Within r2SCAN+SOC, neutral Cu_Ru in tetragonal Zn4Cu3Ru [P4/mmm] (32-atom cell, from the pure elements) (remark: doubtful: it includes the strain energy of another functional's geometry) is found to have a defect formation energy of 0.13 eV.
Neutral Ge_Al (site 3 of 3) in orthorhombic Al5Ge [Cmmm] (36-atom cell, Al-rich) was studied in DFT-LDA (remark: doubtful: it includes the strain energy of another functional's geometry), where its defect formation energy equals -0.03 eV.